Formula	Symmetry	Case	Functional	Remark	Result	lab value
Ti3Zn5	P4/mmm	-	r2SCAN+rVV10	-	density of states within about 0.2 eV of the Fermi energy 0.379 states/eV per atom; near-EF spin polarization 7.93 %	-
PtFe₂Ru	P4/mmm	-	PBEsol	-	volume 12.7 Å^3/atom	-
Ti₂ZrHf₂N₅	R3̄m	+1.5% uniaxial strain along [0001]	PBE	-	average Poisson strain -0.426 %	-
NbBiSr₂O₆	Pmm2	at 4 GPa	PBEsol	doubtful	direction-averaged hole mass mh (harmonic mean) 1.212 m_0	-
rock-salt CaS	-	-	GW (G0W0@LDA)	-	calculated direct band gap 5.080 eV	smallest direct gap 5.3 eV
Ir2Pt2GeSi3	Pm	+1% uniaxial strain along [100]	PBEsol	-	density of states within about 0.2 eV of the Fermi energy 0.146 states/eV per atom; strain energy per atom 1.407 meV per atom; uniaxial stress (tension positive) 3.191 GPa	-
TiSiO₄	I4₁md	-0.75% biaxial strain in the (100) plane	rigid-ion Morse (force field)	-	volume 9.3 Å^3/atom	-
ordered Sn₀.₀₆₂₅Si₀.₄₃₇₅Ge₀.₅	P4̄m2	-	PBEsol	-	E_f 0.05 eV/atom	-
KAlF4	I-4m2	-	revPBE	-	direction-averaged hole mass mh (harmonic mean) 4.705 m_0	-
Mg₂H₂O₃	-	freestanding sheet, +0.75% biaxial strain in its plane	PBEsol	-	lowest ω_opt(Γ) (< 0 if imaginary) 134.6 cm-1	-
PbSiCSn	P3m1	-	PBE	-	E_f 0.63 eV/atom	-
ordered MoSe₀.₅S₁.₅	-	freestanding sheet	GLLB-SC	-	direction-averaged hole mass mh (harmonic mean) 0.566 m_0	-
TiP-type HfP	P63/mmc	-	MACE-MPA-0 (machine-learned potential)	-	lowest ω_opt(Γ) (< 0 if imaginary) 72.69 cm-1	-
L12 Pd3Mn	Pm-3m	-	PBE	-	C12 128.6 GPa; C44 83.49 GPa; largest on-site spin moment 3.927 μB; Poisson's ratio νH in the Hill approximation 0.331; longitudinal wave velocity of the polycrystalline aggregate 4.698 km/s; transverse acoustic velocity vT in polycrystalline form 2.364 km/s	Pd3Mn (tetragonal, I4/mmm): ordered moment 4.1 μB (for Mn, 77 K)
NbLuO₄	P4̄m2	-	revPBE	-	calculated band-gap energy 1.40 eV	-
LaScTa2O8	P2	on the lattice of YScTa2O8	PBEsol	-	average electron effective mass 2.40 m_0	-
Hf2TiSnS8	Cm	+3% biaxial strain in the (100) plane	PBE+D3(BJ)	-	maximum first-shell Ti–neighbour separation r_max 2.569 Å; strain perpendicular to the (100) plane -1.756 %	-
demicheleite-(Br) (BiSBr)	Pnma	-2% biaxial strain in the (010) plane	r2SCAN+D4	-	direction-averaged hole mass mh (harmonic mean) 0.969 m_0	-
Sb₂TaVO₈	P1̄	-	PBE+U	-	E_f -2.37 eV/atom	-
ordered SnS₁.₂₅Se₀.₇₅	Cm	-	PET-OMAD-S+D3(BJ) (machine-learned potential)	-	volume 22.0 Å^3/atom	-
PbGe₄Se₃Te₂	R3m	+1.2% biaxial strain in the (0001) plane	r2SCAN	-	average electron effective mass 0.24 m_0	-
Ge₃Si₂C	P3m1	-1% biaxial strain in the (11-20) plane	RPBE	-	density of states within about 0.2 eV of the Fermi energy 0.068 states/eV per atom	-
AlGaIn₂Sb₄	P4̄m2	+3% uniaxial strain along [001]	r2SCAN	-	volume 32.4 Å^3/atom	-
ZrAl₂BaO₆	P2₁/m	at 6 GPa	GLLB-SC	-	calculated direct band gap 5.311 eV	-
B2 RuAl	Pm-3m	-2.4% biaxial strain in the (001) plane	r2SCAN	-	crystallographic density Dx 8.232 g/cm3; average nearest-neighbor distance ⟨dNN⟩ 2.561 Å; minimum first-shell distance around Ru 2.561 Å; maximum first-shell Ru–neighbour separation r_max 2.561 Å; strain perpendicular to the (001) plane 2.266 %	unstrained RuAl (B2, Pm-3m): density 7.95 g/cm³
D022 VPd3	I4/mmm	+1.2% biaxial strain in the (001) plane	PBEsol	-	strain perpendicular to the (001) plane -1.356 %	-
AlB₂N₂P	Cm	-	GW (G0W0@PBE)	-	calculated direct band gap 2.637 eV	-
Sn₇Ir₅	I4mm	-1.5% biaxial strain in the (001) plane	PBE	-	strain energy per atom 7.911 meV per atom; mean in-plane stress σ∥ (positive = tensile) -4.377 GPa	-
ErMn2AlAs	I4mm	-	PBEsol	-	crystallographic density Dx 7.743 g/cm3; average nearest-neighbor distance ⟨dNN⟩ 2.525 Å; unit-cell parameter a 3.898 Å; lattice parameter c 10.70 Å; mean distance d_avg of the 16 nearest atoms from the Er site 3.171 Å	-
Ga₂Ag₂SSe₃	P3m1	-	PBE+D3(BJ)	-	volume 23.6 Å^3/atom	-
BaTiO3	Amm2	+1.2% biaxial strain in the (001) plane	LDA	-	maximum first-shell Ti–neighbour separation r_max 2.101 Å; strain perpendicular to the (001) plane -0.612 %	-
AlCo₄Ge	P6̄m2	-	SevenNet-l3i5 (machine-learned potential)	-	polycrystalline shear modulus in the Voigt-Reuss-Hill approximation 61.16 GPa; E_VRH 166.1 GPa; C11 317.4 GPa; C12 183.7 GPa; C13 96.68 GPa; C33 364.2 GPa	-